HISS predicts that the nitrogen dangling bond backed by two silicon atoms in the vicinity of the interface between a nitrided SiO2 film and (001)-oriented silicon (1.9 Å into the amorphous SiO2 from interface 2, total charge -1, reaction: N-H → bare N + H in a nearby bond) (remark: one path at one site in one model; the products have a lower arrangement; not checked against measurements) has an energy of the final state relative to the neutral passivated site alone and an electron at the conduction edge of Si of 3.58 eV.